Q: What does r²SCAN+U+rVV10 give for CuV₂F₁₂ [#2]?
A: The crystal density is 3.67 g/cm³ and the formation energy with respect to competing phases is -16 meV per atom.

Task: estimate the r2SCAN result for Rh₂GeAs [#31].
Answer: V/N 15.3 Å3/atom

Task: estimate the r2SCAN result for the Sc₃WRe₅(101̄1) surface [#193].
Answer: specific surface energy 2.95 J/m^2

Q: What does r²SCAN+U give for Mg₁₁Mo₁₂O₄₈ [#12]?
A: The formation energy with respect to competing phases is 60 meV per atom.

Q: What does r2SCAN give for Bi₃NiGe₂Sb₃O₁₈ [#150]?
A: The crystal density is 7.24 g/cm³, the formation energy with respect to competing phases is 10 meV per atom and the atomisation energy per atom is 4.39 eV atom⁻¹.

Task: estimate the r²SCANh result for Ag₁₄RhI₃F₁₂ [#12].
Answer: formation enthalpy -0.99 eV atom⁻¹

Task: estimate the r2SCAN result for AlB2-type ThNi₂.
Answer: crystal density 10.68 g/cm³, formation energy with respect to competing phases 36 meV per atom, atomisation energy per atom 5.45 eV atom⁻¹ and density of states at the Fermi level 1.08 per eV per atom

Q: What does r2SCAN give for InS [#58]?
A: The crystal density is 4.91 g/cm³, the formation energy with respect to competing phases is -37 meV per atom and the atomisation energy per atom is 3.38 eV atom⁻¹.
Experiment gives it a density of 5.2 g/cm³ (orthorhombic, 298 K).

Task: estimate the r2SCAN result for the Ni₃SnN(221) surface [#221] (spin polarization neglected).
Answer: specific surface energy 0.87 J/m^2

Task: estimate the r2SCAN result for SrCu2Te2 [Pnma].
Answer: crystal density 6.34 g/cm³ and atomisation energy per atom 3.62 eV atom⁻¹

Q: What does r²SCAN+rVV10 give for ordered LiIn₀.₅Ga₀.₅TeSe [#5]?
A: The formation enthalpy is -0.87 eV atom⁻¹.

Q: What does r²SCAN+rVV10 give for (COS)(CO₂)₇ [#1]?
A: The bulk elastic modulus is 10 GPa.

Q: What does HSE06 give for ordered Ba₀.₂₅Sr₀.₂₅Ca₀.₅F₂ [#139]?
A: The computed VBM–CBM gap is 8.60 eV.

Task: estimate the DD-r²SCANH result for Si4B4O7N4H2 [P-1].
Answer: computed VBM–CBM gap 7.98 eV

Task: estimate the HSE06+D3 result for MgAl₂Se₂S₂ [#166].
Answer: V/N 21.5 Å3/atom

Task: estimate the r2SCAN result for Tl₂La₄O₄Te₃ [#139].
Answer: crystal density 7.13 g/cm³ and atomisation energy per atom 5.53 eV atom⁻¹

Q: What does r²SCAN+rVV10 give for CaPt(CN)₄ [#87]?
A: The formation enthalpy is -0.16 eV atom⁻¹.

Task: estimate the r2SCAN result for the (11-21) surface of FeRuP [P-62m] (slab: large).
Answer: ΔE_F* (r2SCAN) -0.95 eV

Q: What does PBEsol give for Hf2In4Sn [P4/mbm]?
A: The crystal density is 9.79 g/cm³, the formation energy with respect to competing phases is 2 meV per atom and the density of states at the Fermi level is 0.42 per eV per atom.

Task: estimate the r2SCAN result for Mg₃Be₄Te₇ [#4].
Answer: modulus of rigidity (G) 24 GPa and Young's modulus of elasticity 63 GPa

Task: estimate the r2SCAN result for the (001) surface of Zr24IrO47 [P1].
Answer: specific surface energy 1.11 J/m^2

Q: What does r2SCAN give for Ba3Ni2O6 [I4/mmm]?
A: The crystal density is 6.32 g/cm³, the formation energy with respect to competing phases is 94 meV per atom, the atomisation energy per atom is 5.00 eV atom⁻¹ and the density of states at the Fermi level is 0.35 per eV per atom.

Q: What does HSEsol give for Mg11Hg4SiTe16 [I-42m]?
A: The V/N is 33.4 Å3/atom.

Task: estimate the r2SCAN result for the LaNiSnH₂(101̄2) surface [#194] (alternate slab termination, spin-restricted).
Answer: specific surface energy 1.12 J/m^2